Computed values

| compound | symmetry | theory | remark | formation enthalpy [eV per atom] | measured |
|---|---|---|---|---|---|
| TiSi4C5 | R3m | DFT-LDA | - | -0.18 | - |
| infinite-layer CuSrO2 | P4/mmm | DFT (PBE) | - | -1.68 | - |
| SnSi2C3 | Imm2 | rVV10 | doubtful: it includes the strain energy of another functional's geometry | 0.14 | - |
| alpha-trisilicon tetranitride | - | PET-OMat-S+D3(BJ) (machine-learned potential) | - | -1.28 | formation enthalpy = -828.9 kJ/mol, or -1.227 eV/atom (α) |
| CuPtZr2 | P4/mmm | DFT (PBE) | - | -0.55 | - |
| Al6WNb | P4/mmm | DFT (PBEsol) | - | -0.27 | - |
| MnFePtNi9 | Amm2 | DFT (PBEsol) | - | -0.06 | - |
| FeLu4LiO8 | Cmmm | PBE+U | - | -3.20 | - |